Cs2PbCdBr3Cl3 (R3), start: r²SCAN, carriers: both
functional: G₀W₀@r2SCAN
G0W0 electron effective mass along the lightest direction: 0.40 mₑ
G0W0 electron effective mass along the heaviest direction: 0.42 mₑ
assured DOS mass m$_{d}$* for electrons from G₀W₀: 0.58 mₑ
electron Fermi-surface complexity factor from one-shot GW: 3
assured Fermi surface complexity factor for electrons from G0W0: 1.5
G0W0 hole effective mass along the lightest direction: 0.60 mₑ

Cu$_{3}$Se$_{4}$ (copper selenide) (No. 166), (10$\bar{1}$4) face
functional: r2SCAN+rVV10
work function: 5.6 eV

SnPo (No. 225)
functional: r2SCAN+rVV10
shear elastic modulus: 29 GPa
modulus of elasticity in tension: 73 GPa

galena (PbS) (No. 225)
functional: DFT (r2SCAN)
calculated direct gap E$_{g}$^dir: 0.69 eV
lab value: smallest direct gap = 0.41 eV (rocksalt, 300 K, direct)

IrP$_{2}$ (iridium phosphide) (No. 14)
functional: hybrid DFT (HSE06)
ΔH$_{f}$: -0.9 eV per atom

CuO (copper oxide) (No. 15)
functional: r2SCAN+U
ΔH$_{f}$: -0.8 eV per atom
lab value: CuO (monoclinic, C2/c): formation enthalpy = -155.2 kJ/mol, or -0.8043 eV/atom (298 K)

Ca$_{5}$Ge$_{2}$N$_{6}$ (No. 12)
functional: DFT (r2SCAN)
bulk modulus: 93 GPa

Sc3Pd2AuSiSb2 (Imm2)
functional: DFT-PBEsol
ΔH$_{f}$: -0.9 eV per atom